Calculated properties

Y3In3Se2S4 (space group P1)
functional: PBE0
theoretical minimum direct band gap: 2.186 eV